First-principles data

When the (011) surface of KSbP2Se6 (P21) is calculated with r2SCAN+rVV10, the surface energy is 0.3 J/m2.